{"compound": "In2C", "space_group": "P63/mmc", "method": "WC", "density of states within about 0.2 eV of the Fermi energy [states/eV per atom]": 0.111}
{"compound": "SnCuSbTe", "space_group": "R3m", "method": "r2SCAN meta-GGA", "formation energy [eV/atom]": -0.09}
{"compound": "ScInS2", "space_group": "R3m", "method": "HSE03", "V/N [Å³/atom]": 22.8}
{"compound": "Ga₅PAs₂Sb₂", "space_group": "Imm2", "method": "DFT (PBEsol)", "remark": "without LO-TO splitting", "maximum zone-center phonon frequency (no LO-TO splitting) [cm-1]": 348}
{"compound": "GaAlIn₄P₄Sb₂", "space_group": "P1", "system": "using the In₄AlGaAs₄Sb₂ cell parameters", "method": "r2SCAN meta-GGA", "remark": "without LO-TO splitting", "maximum zone-center phonon frequency (no LO-TO splitting) [cm-1]": 372}
{"compound": "ordered Ge₀.₆₂₅Si₀.₃₇₅", "space_group": "R3m", "system": "uniaxially strained by +2.4% along [11-20]", "method": "Tersoff (force field)", "remark": "without LO-TO splitting", "maximum zone-center phonon frequency (no LO-TO splitting) [cm-1]": 434}
{"compound": "TlLi₂NO₄", "space_group": "I-42m", "method": "DFT-LDA", "average high-frequency dielectric constant": 4.149, "long-wavelength refractive index n_∞ averaged over polarisation directions": 2.037, "extraordinary minus ordinary refractive index": 0.004}
{"compound": "Mg3SSe2", "space_group": "Immm", "system": "at 5 GPa", "method": "DFT (PBEsol)", "remark": "without LO-TO splitting", "maximum zone-center phonon frequency (no LO-TO splitting) [cm-1]": 292}